Simulation summary

| compound | space group | system | functional | computed electronic band gap [eV] | experimental value |
|---|---|---|---|---|---|
| tetragonal BaPbTiNbO₆ | #139 | at 1.5 GPa | vdW-DF3-opt2 | 0.00 | - |
| rhombohedral Ca₂NiPdO₆ | #148 | R-3 order with 100% unlike pairs | CAM-B3LYP | 5.85 | - |
| tetragonal In₄Al₂Sb₃As₃ | #115 | +1.2% biaxial strain in the (001) plane | M08-HX | 2.61 | - |
| LaTaN2O | Fmmm | started as C2/m | HSE | 1.60 | LaTaN2O (phase not stated): optical gap 2.0 eV (powder, diffuse reflectance onset) |
| tetragonal FeSbO₄ | #109 | spins alternating (001) planes | HSE | 2.76 | - |
| tetragonal SrNi₂P₂ | #139 | +1.2% biaxial strain in the (110) plane | rSCAN | 0.00 | unstrained SrNi2P2 (phase not stated): band gap 0 eV (a metal, no gap) |
| orthorhombic PtAuPb₂ | #51 | - | HSE | 0.00 | - |
| tetragonal BeCN₂ | #122 | -0.75% biaxial strain in the (001) plane | GGA-PBEsol | 4.22 | - |
| monoclinic InAlAsSb | #11 | on the lattice of InAlPSb | AM05 | 0.00 | - |
| tetragonal W₂FeB₂ | #127 | - | MS-B86bl | 0.00 | - |
| MgLa3O | Pm-3m | at 0.5 GPa | HSE | 0.00 | - |
| C2H12F6N6Ti | C2/m | at 2 GPa | HSE06+D3(BJ) | 4.27 | - |